| Compound | Case | Theory | Remark | Result |
|---|---|---|---|---|
| amorphous phase of TiO2 | reaction Ti-O + HCl → Ti-Cl + H-O of one molecule with one Ti-O bond, at one 1.92 Å bond picked for a low transition state, with the attacked Ti bonded to 5 O, and the leaving O to 3 Ti at angles of 101° and 131° to the bond, with the molecule beside it, before it reacts | r2SCAN+rVV10 | a learned potential made the glass | Bader charge on the attacked Ti atom 2.26 e; Bader effective charge of the departing O atom -1.25 e; QTAIM charge of the molecule's Cl atom -0.39 e; Bader charge on the transferred H atom 0.38 e |
| amorphous phase of SrTiO3 | reaction Ti-O + H2 → Ti-H + H-O of one molecule with one Ti-O bond, at one 1.99 Å bond picked as typical, with the attacked Ti bonded to 5 O, and the leaving O to 2 Ti and 2 Sr at angles of 86°, 97° and 101° to the bond, in the product | r2SCAN+rVV10 | a learned potential made the glass; other bonds change too; reducing the cations instead may be far more favourable | Bader charge on the attacked Ti atom 2.17 e; Bader effective charge of the departing O atom -1.34 e; q_Bader(attacking H of the molecule) -0.58 e; Bader charge on the transferred H atom 0.62 e |